Formula & Functional & Remark & d_TS(Ru-O), breaking bond [Å] & Length of the forming O-H bond in the transition state [Å] & Magnitude of the imaginary vibrational wavenumber at the saddle point, slab kept rigid [1/cm] & net charge on the adsorbate at the saddle point (Bader partitioning) [e] & Zero-point vibrational energy correction to the forward reaction barrier [eV] \\
\hline
the reaction RuO3(OH)* + H* → RuO3* + H2O* on Ru(10-15) & rev-vdW-DF2 & the saddle is only one stage's, and another may be higher; DFT didn't follow the whole path & 2.03 & 1.48 & 1082 & -1.71 & -0.09 \\